DFT results

Crystal & Case & Method & Remark & Effective coordination number (ECN) of O & Mean bond distance of O to its bonded neighbours [Å] \\
\hline
rocksalt-phase Ga$_{0.75}$Sc$_{0.25}$N, O on 12.5% of anion sites, compensating cation vacancies on 4.17% of cation sites & fully relaxed, single Ga$_{34}$Sc$_{12}$N$_{42}$O$_6$ SQS & r²SCAN+rVV10 & - & 4.7 & 2.124 \\
tetragonal (P42/nmc) Hf0.5Zr0.5O2 with Sn on 37.5% of the cation sites & stress-free, one quasi-random Sn12Hf10Zr10O64 cell & r²SCAN+rVV10 & - & 3.0 & 2.099 \\
Er-doped tetragonal (P42/nmc) Hf$_{0.5}$Zr$_{0.5}$O$_2$ with Er on 6.25% of cation sites and compensating vacancies on 1.56% of O sites & coherent with the (111) plane of the polar phase at +2% biaxial strain, in its own most stable orientation, one SQS supercell (Hf$_{15}$Zr$_{15}$Er$_2$O$_{63}$) & r²SCAN+rVV10 & the tetragonal cell is distorted, and is tetragonal only on average & 3.3 & 2.146 \\
tetragonal (P42/nmc) Hf0.5Zr0.5O2 with Mg on 9.38% of the cation sites and compensating vacancies on 4.69% of the O sites & stress-free, one quasi-random Zr15Hf14Mg3O61 cell & r²SCAN+rVV10 & - & 3.5 & 2.144 \\
Lu/Ta co-doped tetragonal HfO$_2$ (P42/nmc) with 12.5% Lu and 12.5% Ta on the cation sites & fully relaxed, single Hf$_{24}$Lu$_4$Ta$_4$O$_{64}$ SQS & r²SCAN+rVV10 & - & 3.2 & 2.126 \\
antipolar orthorhombic (Pbca) ZrO$_2$ co-doped with 6.25 cat.% Lu and 6.25 cat.% Ta & fully relaxed, single Zr$_{28}$Lu$_2$Ta$_2$O$_{64}$ SQS & r²SCAN+rVV10 & - & 3.4 & 2.142 \\
antipolar orthorhombic (Pbca) Hf0.5Zr0.5O2 with Sc on 6.25% of the cation sites and compensating vacancies on 1.56% of the O sites & clamped to the polar phase's (001) plane at +2% biaxial strain, in its own lowest orientation, one quasi-random Hf15Zr15Sc2O63 cell & r²SCAN+rVV10 & - & 3.4 & 2.149 \\
Gd/Ta co-doped tetragonal HfO$_2$ (P42/nmc) with 12.5% Gd and 12.5% Ta on the cation sites & fully relaxed, single Hf$_{24}$Gd$_4$Ta$_4$O$_{64}$ SQS & r²SCAN+rVV10 & - & 3.2 & 2.131 \\